At the DFT-r2SCAN level, Tb5Sb4Te (Immm) shows a mean atomic volume of 29.9 Å^3/atom.
According to DFT-r2SCAN, CoBeSi2P4 (I-4) has an enthalpy of formation of -0.31 eV/atom.